| crystal | case | method | remark | result |
|---|---|---|---|---|
| Au on Si's site with added H near the interface of Si4O5N2 on Si(001) | 3.4 Å into the Si from interface 1 | HSE | one site in one model | total spin moment in charge state 0 0.00 Bohr magnetons |
| N vacancy plus F close to the interface between SiO₂ and a polar face of GaN | at a depth of 5.9 Å in GaN, measured from interface 2 between its N face (000-1) and SiO₂ | HSE | one site in one model | total spin moment in charge state +1 1 Bohr magnetons; d_min of the F atom (bond to Ga, q = +1) 2.046 Å; net atomic charge on the F atom from IAO population analysis, charge state +1 -0.42 e; maximum on-site spin moment from Hirshfeld partitioning, on Ga, charge state +1 0.34 Bohr magnetons |